Simulation summary

Task: estimate the HSE06 on r2SCAN+rVV10 geometries result for a free-standing (011) slab of monoclinic (P21/c) ZrO2 with 8 cation layers (with 1 × (O replaced by NH) on each face per 38 Å² cell) (remark: not checked against measurements; sensitive to the arrangement of H; the k-mesh can miss a band edge).
Answer: mean IE of the two faces 6.65 eV, electron affinity χ (two-surface average) 1.70 eV and calculated E_g (counting any surface states) 5.0 eV

Task: estimate the one-shot HSE06 on r2SCAN+rVV10 orbitals and geometries result for a freestanding (111)-oriented Hf0.5Zr0.5O2 thin film 3 cation layers thick, cut from the ferroelectric orthorhombic Pca2_1 phase (polar axis c, Hf and Zr in alternate planes, with 1 × (F⁻ added on the positive face and O replaced by F on the negative face) per 45 Å² cell) (remark: not checked against measurements; the k-mesh can miss a band edge).
Answer: ionization energy (IE) of the surface toward which the polarization points 8.14 eV, ionisation energy I of the surface with negative bound charge 7.76 eV, electron affinity of the positive polar surface 2.63 eV, electron affinity (EA) on the face with negative polarisation charge 2.24 eV and calculated E_g (counting any surface states) 5.5 eV

Task: estimate the HSE06 on r2SCAN+rVV10 geometries result for a vacuum-separated HfO2 (100) slab containing 6 cation planes and constructed from the antipolar orthorhombic structure (space group Pbca) (indexed on a 10.0 × 5.2 × 5.0 Å cell, at +1.5% biaxial strain, bare) (remark: not checked against measurements; it may have no barrier to the lower form; only metastable; the k-mesh can miss a band edge).
Answer: mean IE of the two faces 8.16 eV, electron affinity χ (two-surface average) 2.88 eV and calculated E_g (counting any surface states) 5.3 eV